Simulation summary

monoclinic Ag2 Sr1 Te2 (001) surface (space group C2/c, #15), 6.8-Å-thick slab / r2SCAN / surface energy per unit area: 0.17 J/m2
rhombohedral Au2 C1 Ti2 (10-11) surface (space group R-3m, #166), 7.9-Å-thick slab / AM05 (remark: doubtful: it includes the strain energy of another functional's geometry) / surface energy per unit area: 1.97 J/m2
wolframite-type GaNbO<sub>4</sub> (010) surface, 5.6-Å-thick slab / HSE06 (remark: doubtful: the cells may differ in a second way, such as a distortion that only some of them made, so their differences needn't come from the stated change) / surface energy per unit area: 0.53 J/m2
monoclinic Fr2 I5 Tl3 (010) surface (space group C2/m, #12), 5.1-Å-thick slab / PBEsol / surface energy per unit area: 0.11 J/m2
rhombohedral Mg8 Pt6 Sc1 (10-11) surface (space group R-3, #148), 12.3-Å-thick slab / r2SCAN+SOC (remark: doubtful: it includes the strain energy of another functional's geometry) / surface energy per unit area: 1.29 J/m2
monoclinic Nb1 Rh1 (010) surface (space group P2<sub>1</sub>/m, #11), 13.6-Å-thick slab / optPBE-vdW (remark: doubtful: it includes the strain energy of another functional's geometry) / surface energy per unit area: 2.36 J/m2
monoclinic Hg1 Te3 Zn2 (010) surface (space group Cc, #9), 13.2-Å-thick slab / MACE-MPA-0 (machine-learned potential) / surface energy per unit area: 0.13 J/m2
LaSO (space group Cmce), (110) surface, 8.0 Å film / MACE-MPA-0 (machine-learned potential) / surface energy per unit area: 0.87 J/m2
orthorhombic Ag2 Cu1 (001) surface (space group Fmmm, #69), 16.4-Å-thick slab / HSE06 (remark: doubtful: it includes the strain energy of another functional's geometry) / surface energy per unit area: 0.83 J/m2
monoclinic Fe1 N2 Sr1 (010) surface (space group P2<sub>1</sub>/c, #14), 15.3-Å-thick slab / PET-OMat-S (machine-learned potential) / surface energy per unit area: 0.98 J/m2
tetragonal Ga4 La9 (001) surface (space group I4/m, #87), 7.6-Å-thick slab / HSE06 (remark: doubtful: it includes the strain energy of another functional's geometry) / surface energy per unit area: 0.86 J/m2
Ba2CuZn (space group P63/mmc), (10-10) surface, 3.9 Å film / PBEsol / surface energy per unit area: 0.67 J/m2
monoclinic Co5 Ir1 (010) surface (space group Cm, #8), 7.6-Å-thick slab / r2SCAN (remark: doubtful: it includes the strain energy of another functional's geometry) / surface energy per unit area: 2.42 J/m2
orthorhombic O3 Ti1 Zn1 (110) surface (space group Cmc2<sub>1</sub>, #36), 11.8-Å-thick slab / LDA (remark: doubtful: it includes the strain energy of another functional's geometry) / surface energy per unit area: 1.29 J/m2
hexagonal Cd3 S1 Se2 (10-10) surface (space group P6<sub>3</sub>mc, #186), 7.3-Å-thick slab / LDA (remark: doubtful: it includes the strain energy of another functional's geometry) / surface energy per unit area: 0.39 J/m2
orthorhombic Al2 Lu1 Ni1 (001) surface (space group Cmcm, #63), 13.5-Å-thick slab / r2SCAN-L (remark: doubtful: it includes the strain energy of another functional's geometry) / surface energy per unit area: 1.83 J/m2